Computed values

crystal, symmetry, system, theory, remark, result, experiment
orthorhombic copper germanium selenide, Imm2, "bismuth replacing selenium (next to 3 Cu and 1 Ge), substituted fraction x = 1/15", r2SCAN+D3(BJ)-ATM, -, substitution energy 1.82 eV, -
Zn₆Ag₅La₃, C2/m, "neutral carbon interstitial, 28-atom simulation cell, with respect to the elemental phases", SG4, doubtful: it includes the strain energy of another functional's geometry, formation energy 1.97 eV, -
Co₃Fe₅B₈, Cm, "molybdenum replacing iron (site 2 of 4), substituted fraction x = 1/10", HSE06, -, density of states within about 0.4 eV of the Fermi level 0.240 states/eV per atom; spin polarisation near the Fermi level -22.54 %; net spin moment of the cell 26.86 μB; largest spin moment on one atom 2.718 μB, -
magnesium orthosilicate, Fddd, "(001)-oriented surface, d_slab = 5.4 Å", HSE06, -, calculated smallest direct gap 4.953 eV, "bulk Mg2SiO4 (forsterite, Pnma): band gap = 8.7 eV (300 K, normal-incidence specular reflectance)"
Al₄GaInSb₂As₄, Cm, -, PET-OMAD-S (machine-learned potential), -, bulk modulus 58 GPa, -
AlCuPtTi, F-43m, -, LDA, -, density of states within about 0.2 eV of the Fermi level 0.405 states/eV per atom; mean Fermi velocity 2.592 10⁵ m/s, -
MgRuO4, I41/a, -, TASK, -, magnetic moment 0.33 μB per atom, -
U₂SbAsSe₂, P2₁/m, -, MACE-MPA-0 (machine-learned potential), -, formation energy -0.87 eV per atom, -
V₂NiS₄, C2/m, "(001)-oriented surface, d_slab = 15.6 Å", HSEsol, -, density of states within about 0.2 eV of the Fermi level 0.412 states/eV per atom, -
PbCa, P4/mmm, "(110)-oriented surface, d_slab = 10.1 Å", PBEsol, -, work function 2.97 eV, -
SrCu2O3, Cmmm, "N substituting for O (3-fold site), 1 in 18", PBEsol, -, density of states within about 0.4 eV of the Fermi level 0.354 states/eV per atom, -
SrPt4Ga2Al, R-3m, "Ca substituting for Sr, 1 in 4", PBEsol, -, density of states within about 0.4 eV of the Fermi level 0.363 states/eV per atom, -